First-principles data

polar orthorhombic (Pca21) Hf0.5Zr0.5O2 with Mg on 3.12% of the cation sites and compensating vacancies on 1.56% of the O sites, (001) film, -1% epitaxial strain, one Zr16Hf15MgO63 SQS supercell; r²SCAN+rVV10; mean Bader charge of Mg 1.77 e; mean Bader charge of Hf 2.73 e; mean Bader charge of Zr 2.69 e; mean Bader charge of O -1.36 e
monoclinic (P21/c) ZrO2 with Mg on 3.12% of the cation sites and compensating vacancies on 1.56% of the O sites, clamped to the polar phase's (111) plane at +2% biaxial strain, in its own lowest orientation, one quasi-random Zr31MgO63 cell; r²SCAN+rVV10; mean Bader charge of Mg 1.77 e; mean Bader charge of Zr 2.68 e; mean Bader charge of O -1.34 e
charge-compensated Mg-doped tetragonal HfO2 (P42/nmc) with Mg on 3.12% of cation sites and vacancies on 1.56% of O sites, epitaxially strained to the (111) plane of the polar phase at 0% biaxial strain, in its own lowest-energy orientation, single Hf31MgO63 SQS; r²SCAN+rVV10 (remark: the tetragonal cell is distorted, and is tetragonal only on average); mean Bader charge of Mg 1.77 e; mean Bader charge of Hf 2.73 e; mean Bader charge of O -1.37 e